Computed values

amorphous InGaZnO$_4$ generated with a cooling rate of 3 K/ps, In atom (bonded to 5 O; 3.16 Å from the defect) at an O vacancy holding one H (charge +1; as H on metal; the missing O was bonded to 1 In and 2 Ga; nearest metals Ga at 1.5 Å, Ga at 2.0 Å, In at 2.5 Å, In at 3.2 Å and Ga at 3.6 Å) by LAK on r2SCAN geometries (remark: such values missed their lab check, which had only other elements; a learned potential made the glass; includes a lasting rearrangement of the glass) -> quadrupole coupling C_Q of ¹¹⁵In -147 MHz